Calculated properties

orthorhombic LaBiTe (Pnma, #62) by r2SCAN => net magnetization 0.00 μB/atom
cubic K2TeO4 (dipotassium tellurate) (Fd-3m, #227) by r2SCAN => net magnetization 0.00 μB/atom
spinel manganese gallate by r²SCAN+U => net magnetization 0.00 μB/atom
cubic PtIn (P213, #198) by r2SCAN => net magnetization 0.00 μB/atom
tetragonal Cs3Na2Cl5 (P-4m2, #115) by r²SCAN+rVV10 => net magnetization 0.00 μB/atom
La2EuO2F4 (P-3m1) by r2SCAN (remark: the magnetic order is undecided) => net magnetization 0.78 μB/atom
La3AlO (Pm-3m) by r2SCAN => net magnetization 0.00 μB/atom
tetragonal CeBiNSe2 (P4/nmm, #129) by r²SCAN+rVV10 => net magnetization 0.00 μB/atom
trigonal U3N2S (P-3m1, #164) by r2SCAN (remark: the magnetic order is undecided) => net magnetization 0.00 μB/atom
triclinic TlMo2Cl7 (P-1, #2) by r²SCAN+rVV10 => net magnetization 0.00 μB/atom
rhombohedral K3Li2Be6F17 (R-3, #148) by r²SCAN+rVV10 => net magnetization 0.00 μB/atom
orthorhombic PbSiO3 (lead metasilicate) (Pcca, #54) by r2SCAN => net magnetization 0.00 μB/atom
tetragonal Ba2InO3I (P4/nmm, #129) by r²SCAN+rVV10 => net magnetization 0.00 μB/atom
NiZr4S8 (P3m1) by r2SCAN => net magnetization 0.00 μB/atom
rhombohedral Lu2SI2 (R-3m, #166) by r²SCAN+rVV10 => net magnetization 0.00 μB/atom
orthorhombic Li2MnH4 (Pbam, #55) by r2SCAN => net magnetization 0.00 μB/atom